Within r2SCAN, Co2Ni4Pt3 [C2/m, #12] is found to have a largest atomic moment of 2.10 μB, a magnetisation of 0.88 T, a size of the spin polarisation at Fermi level of 65 % and a lead of parallel spins over the best other order of 41 meV per magnetic atom. MgHf22MoO24N16 [Pmm2] was studied in r2SCANh, where its formation energy equals -2.85 eV/atom.